Calculated properties

With r2SCAN+rVV10, we obtain for O-deficient monoclinic Hf0.5Zr0.5O2 (P21/c) with 1.56% of O sites vacant and uncompensated (in-plane lattice fixed to the polar phase's (111) plane at 0% biaxial strain, most stable orientation of this phase, one Hf16Zr16O63 special quasirandom structure) (remark: not checked against measurements; the monoclinic phase is strongly distorted) a pseudocubic short-axis length of 5.070 Å, a second-longest pseudocubic lattice parameter of 5.182 Å and a longest cell edge in the pseudocubic setting of 5.392 Å.
Calculations on Ta/N co-doped HfO2 (antipolar o-phase, Pbca, 12.5% Ta on cation sites, 6.25% N on anion sites) (zero stress, one Hf28Ta4O60N4 special quasirandom structure (SQS)) with LDA (remark: not checked against measurements) yield a pseudocubic short-axis length of 4.933 Å, a second-longest pseudocubic lattice parameter of 4.997 Å and a longest cell edge in the pseudocubic setting of 5.163 Å.
Calculations on antipolar o-ZrO2 (Pbca) with 6.25% Gd cation substitution compensated by 1.56% vacancies on the O sublattice (in-plane lattice fixed to the polar phase's (001) plane at -1% biaxial strain, most stable orientation of this phase, one Zr30Gd2O63 special quasirandom structure) with LDA (remark: not checked against measurements) yield a pseudocubic short-axis length of 4.992 Å, a second-longest pseudocubic lattice parameter of 5.091 Å and a longest cell edge in the pseudocubic setting of 5.164 Å.
Calculations on monoclinic (P21/c) Hf0.5Zr0.5O2 with Se on 3.12% of the anion sites (zero stress, one Hf16Zr16O62Se2 special quasirandom structure (SQS)) with LDA (remark: not checked against measurements) yield a pseudocubic short-axis length of 5.100 Å, a second-longest pseudocubic lattice parameter of 5.197 Å and a longest cell edge in the pseudocubic setting of 5.215 Å.
With LDA, we obtain for polar orthorhombic (Pca21) ZrO2 with Al on 6.25% of the cation sites and compensating vacancies on 1.56% of the O sites (clamped to the polar phase's (001) plane at -2% biaxial strain, in its own lowest orientation, one quasi-random Zr30Al2O63 cell) (remark: not checked against measurements) a pseudocubic short-axis length of 4.900 Å, a second-longest pseudocubic lattice parameter of 5.086 Å and a longest cell edge in the pseudocubic setting of 5.209 Å.
Calculations on Ca-doped m-HfO2 (P21/c), 3.12 cat% Ca, with 1.56% compensating O vacancies (in-plane lattice fixed to the polar phase's (001) plane at +2% biaxial strain, most stable orientation of this phase, one Hf31CaO63 special quasirandom structure) with PBEsol (remark: not checked against measurements) yield a pseudocubic short-axis length of 5.122 Å, a second-longest pseudocubic lattice parameter of 5.127 Å and a longest cell edge in the pseudocubic setting of 5.337 Å.
Calculations on Ge-doped tetragonal Hf0.5Zr0.5O2 (P42/nmc) with 6.25% of the cation sites substituted (in-plane lattice fixed to the polar phase's (001) plane at +2% biaxial strain, most stable orientation of this phase, one Hf15Zr15Ge2O64 special quasirandom structure) with LDA (remark: not checked against measurements; the tetragonal cell is distorted, and is tetragonal only on average) yield a pseudocubic short-axis length of 4.979 Å, a second-longest pseudocubic lattice parameter of 5.076 Å and a longest cell edge in the pseudocubic setting of 5.318 Å.
With PBEsol, we obtain for P42/nmc ZrO2 containing 3.12 cation% Sn and non-compensating O vacancies on 1.56% of the O sublattice (zero stress, one Zr31SnO63 special quasirandom structure (SQS)) (remark: not checked against measurements) a pseudocubic short-axis length of 5.073 Å, a second-longest pseudocubic lattice parameter of 5.073 Å and a longest cell edge in the pseudocubic setting of 5.183 Å.
Calculations on antipolar orthorhombic (Pbca) ZrO2 with Cr on 6.25% of the cation sites and compensating vacancies on 1.56% of the O sites (stress-free, one quasi-random Zr30Cr2O63 cell) with r²SCAN (remark: not checked against measurements) yield a pseudocubic short-axis length of 5.043 Å, a second-longest pseudocubic lattice parameter of 5.083 Å and a longest cell edge in the pseudocubic setting of 5.243 Å.
Calculations on P42/nmc tetragonal Hf0.25Zr0.75O2, Sc on 6.25% of cation sites, compensating O vacancies on 1.56% of O sites (zero stress, one Zr23Hf7Sc2O63 special quasirandom structure (SQS)) with r²SCAN (remark: not checked against measurements) yield a pseudocubic short-axis length of 5.083 Å, a second-longest pseudocubic lattice parameter of 5.083 Å and a longest cell edge in the pseudocubic setting of 5.194 Å.
With r2SCAN+rVV10, we obtain for Sc+Nb co-substituted ZrO2 with the tetragonal P42/nmc structure (cation-site fractions: 3.12% Sc, 3.12% Nb) (zero stress, one Zr30ScNbO64 special quasirandom structure (SQS)) (remark: not checked against measurements) a pseudocubic short-axis length of 5.077 Å, a second-longest pseudocubic lattice parameter of 5.078 Å and a longest cell edge in the pseudocubic setting of 5.200 Å.
Calculations on antipolar orthorhombic (Pbca) ZrO2 with Fe on 6.25% of the cation sites and compensating vacancies on 1.56% of the O sites (stress-free, one quasi-random Zr30Fe2O63 cell) with PBEsol (remark: not checked against measurements) yield a pseudocubic short-axis length of 5.016 Å, a second-longest pseudocubic lattice parameter of 5.074 Å and a longest cell edge in the pseudocubic setting of 5.229 Å.
Calculations on HfO2:Al (Pca2₁, 6.25% cation-site substitution, 1.56% of O sites vacant for charge balance) (in-plane lattice fixed to the polar phase's (001) plane at -3% biaxial strain, most stable orientation of this phase, one Hf30Al2O63 special quasirandom structure) with r²SCAN (remark: not checked against measurements) yield a pseudocubic short-axis length of 4.860 Å, a second-longest pseudocubic lattice parameter of 5.086 Å and a longest cell edge in the pseudocubic setting of 5.296 Å.
With r²SCAN, we obtain for non-polar orthorhombic (Pbcn) HfO2 (clamped to the polar phase's (001) plane at -3% biaxial strain, in its own lowest orientation) (remark: not checked against measurements) a pseudocubic short-axis length of 4.879 Å, a second-longest pseudocubic lattice parameter of 5.089 Å and a longest cell edge in the pseudocubic setting of 5.816 Å.
Calculations on Bi-doped m-Hf0.5Zr0.5O2 (P21/c), 12.5 cat% Bi, with 3.12% compensating O vacancies (zero stress, one Hf14Zr14Bi4O62 special quasirandom structure (SQS)) with PBEsol (remark: not checked against measurements) yield a pseudocubic short-axis length of 5.192 Å, a second-longest pseudocubic lattice parameter of 5.206 Å and a longest cell edge in the pseudocubic setting of 5.393 Å.
Calculations on P42/nmc tetragonal ZrO2, Sr on 6.25% of cation sites, compensating O vacancies on 3.12% of O sites (zero stress, one Zr30Sr2O62 special quasirandom structure (SQS)) with r²SCAN (remark: not checked against measurements) yield a pseudocubic short-axis length of 5.123 Å, a second-longest pseudocubic lattice parameter of 5.138 Å and a longest cell edge in the pseudocubic setting of 5.200 Å.
Calculations on Mg-doped m-ZrO2 (P21/c), 3.12 cat% Mg, with 1.56% compensating O vacancies (in-plane lattice fixed to the polar phase's (111) plane at +2% biaxial strain, most stable orientation of this phase, one Zr31MgO63 special quasirandom structure) with r2SCAN+rVV10 (remark: not checked against measurements) yield a pseudocubic short-axis length of 4.978 Å, a second-longest pseudocubic lattice parameter of 5.136 Å and a longest cell edge in the pseudocubic setting of 5.330 Å.
With LDA, we obtain for ZrO2:C (3.12 cat%) in the monoclinic P21/c phase (zero stress, one Zr31CO64 special quasirandom structure (SQS)) (remark: not checked against measurements) a pseudocubic short-axis length of 5.106 Å, a second-longest pseudocubic lattice parameter of 5.158 Å and a longest cell edge in the pseudocubic setting of 5.263 Å.
Calculations on La+Nb co-substituted ZrO2 with the tetragonal P42/nmc structure (cation-site fractions: 3.12% La, 3.12% Nb) (zero stress, one Zr30LaNbO64 special quasirandom structure (SQS)) with r2SCAN+rVV10 (remark: not checked against measurements) yield a pseudocubic short-axis length of 5.095 Å, a second-longest pseudocubic lattice parameter of 5.102 Å and a longest cell edge in the pseudocubic setting of 5.223 Å.
Calculations on P42/nmc tetragonal ZrO2, Y on 6.25% of cation sites, compensating O vacancies on 1.56% of O sites (in-plane lattice fixed to the polar phase's (111) plane at +1% biaxial strain, most stable orientation of this phase, one Zr30Y2O63 special quasirandom structure) with r²SCAN (remark: not checked against measurements; the tetragonal cell has distorted in this method) yield a pseudocubic short-axis length of 5.124 Å, a second-longest pseudocubic lattice parameter of 5.129 Å and a longest cell edge in the pseudocubic setting of 5.242 Å.
With r2SCAN+rVV10, we obtain for calcium-doped monoclinic ZrO2, S.G. P21/c, 3.12% cation-site doping, O-site vacancies 1.56% compensating and 3.12% uncompensated (zero stress, one Zr31CaO61 special quasirandom structure (SQS)) (remark: not checked against measurements; only r2SCAN+rVV10 found the lowest electronic state) a pseudocubic short-axis length of 5.131 Å, a second-longest pseudocubic lattice parameter of 5.229 Å and a longest cell edge in the pseudocubic setting of 5.288 Å.
Calculations on Ti:HfO2 in the non-polar Pbcn phase, 6.25% Ti on cation sites (zero stress, one Hf30Ti2O64 special quasirandom structure (SQS)) with r²SCAN (remark: not checked against measurements) yield a pseudocubic short-axis length of 4.885 Å, a second-longest pseudocubic lattice parameter of 5.199 Å and a longest cell edge in the pseudocubic setting of 5.725 Å.
Calculations on tetragonal (P42/nmc) ZrO2 with Al on 12.5% of the cation sites and compensating vacancies on 3.12% of the O sites, with the dopants filling adjacent cation planes in turn, normal to the polar phase's a axis (stress-free, Zr28Al4O62 cell) with HSE06 (remark: not checked against measurements; the tetragonal cell is distorted, and is tetragonal only on average) yield a pseudocubic short-axis length of 5.054 Å, a second-longest pseudocubic lattice parameter of 5.072 Å and a longest cell edge in the pseudocubic setting of 5.191 Å.
With HSE06, we obtain for tetragonal ZrO2 in P42/nmc with Ge on 12.5% of cation sites, dopants filling adjacent cation planes in sequence, normal to b of the polar phase (Zr28Ge4O64 supercell, zero stress) (remark: not checked against measurements) a pseudocubic short-axis length of 5.018 Å, a second-longest pseudocubic lattice parameter of 5.074 Å and a longest cell edge in the pseudocubic setting of 5.164 Å.
Calculations on P42/nmc tetragonal Hf0.5Zr0.5O2, La on 6.25% of cation sites, compensating O vacancies on 1.56% of O sites (in-plane lattice fixed to the polar phase's (111) plane at -2% biaxial strain, most stable orientation of this phase, one Hf15Zr15La2O63 special quasirandom structure) with PBEsol (remark: not checked against measurements; the tetragonal cell is distorted, and is tetragonal only on average) yield a pseudocubic short-axis length of 5.101 Å, a second-longest pseudocubic lattice parameter of 5.110 Å and a longest cell edge in the pseudocubic setting of 5.240 Å.
With PBEsol, we obtain for antipolar o-HfO2 (Pbca) with 6.25% Al cation substitution compensated by 1.56% vacancies on the O sublattice (zero stress, one Hf30Al2O63 special quasirandom structure (SQS)) (remark: not checked against measurements) a pseudocubic short-axis length of 4.981 Å, a second-longest pseudocubic lattice parameter of 5.023 Å and a longest cell edge in the pseudocubic setting of 5.189 Å.
Calculations on HfO2:Mg (Pca2₁, 3.12% cation-site substitution, 1.56% of O sites vacant for charge balance) (in-plane lattice fixed to the polar phase's (001) plane at -2% biaxial strain, most stable orientation of this phase, one Hf31MgO63 special quasirandom structure) with PBEsol (remark: not checked against measurements) yield a pseudocubic short-axis length of 4.915 Å, a second-longest pseudocubic lattice parameter of 5.116 Å and a longest cell edge in the pseudocubic setting of 5.243 Å.
With r2SCAN+rVV10, we obtain for monoclinic (P21/c) Hf0.5Zr0.5O2 with Al on 6.25% of the cation sites, Y on 6.25% of the cation sites and compensating vacancies on 3.12% of the O sites (stress-free, one quasi-random Hf14Zr14Al2Y2O62 cell) (remark: not checked against measurements) a pseudocubic short-axis length of 5.141 Å, a second-longest pseudocubic lattice parameter of 5.186 Å and a longest cell edge in the pseudocubic setting of 5.277 Å.
With r²SCAN, we obtain for antipolar orthorhombic (Pbca) ZrO2 with Sc on 6.25% of the cation sites and compensating vacancies on 1.56% of the O sites (clamped to the polar phase's (001) plane at -2% biaxial strain, in its own lowest orientation, one quasi-random Zr30Sc2O63 cell) (remark: not checked against measurements) a pseudocubic short-axis length of 4.969 Å, a second-longest pseudocubic lattice parameter of 5.171 Å and a longest cell edge in the pseudocubic setting of 5.273 Å.
With r²SCAN, we obtain for Mg-doped m-HfO2 (P21/c), 6.25 cat% Mg, with 3.12% compensating O vacancies (in-plane lattice fixed to the polar phase's (001) plane at 0% biaxial strain, most stable orientation of this phase, one Hf30Mg2O62 special quasirandom structure) (remark: not checked against measurements) a pseudocubic short-axis length of 5.035 Å, a second-longest pseudocubic lattice parameter of 5.220 Å and a longest cell edge in the pseudocubic setting of 5.281 Å.
Calculations on P42/nmc tetragonal Hf0.5Zr0.5O2, Cr on 6.25% of cation sites, compensating O vacancies on 1.56% of O sites (zero stress, one Hf15Zr15Cr2O63 special quasirandom structure (SQS)) with PBEsol (remark: not checked against measurements; the tetragonal cell is distorted, and is tetragonal only on average) yield a pseudocubic short-axis length of 5.057 Å, a second-longest pseudocubic lattice parameter of 5.078 Å and a longest cell edge in the pseudocubic setting of 5.178 Å.
Calculations on monoclinic (P21/c) HfO2 with Dy on 12.5% of the cation sites and compensating vacancies on 3.12% of the O sites (stress-free, one quasi-random Hf28Dy4O62 cell) with PBEsol (remark: not checked against measurements) yield a pseudocubic short-axis length of 5.147 Å, a second-longest pseudocubic lattice parameter of 5.198 Å and a longest cell edge in the pseudocubic setting of 5.302 Å.